Computed values

crystal & case & method & remark & core-level Ru 3d5/2 binding energy (from the Fermi level, calibrated to one measured line) [eV] & core-level Ru 3d5/2 binding-energy shift (relative to the substrate's own line) [eV] & initial-state part of the Ru 3d5/2 shift (relative to the substrate's own line) [eV] & final-state (screening) part of the Ru 3d5/2 shift (relative to the substrate's own line) [eV] \\
\hline
bare Ru(0001) & surface Ru atom (bonded to H and 9 Ru, and to C and Si of the adsorbate; 0.1 Å above the adsorbate-free surface's top heavy atom; one of 2 alike) beside reacted SiHMe3 (split into C3H9Si (on Ru) and H (on Ru)), coverage 0.99 per nm² & r²SCAN ΔSCF on r²SCAN+rVV10 geometries & its lab check passed, but had no case like this; other products may be lower & 279.74 & -0.26 & -0.21 & -0.05 \\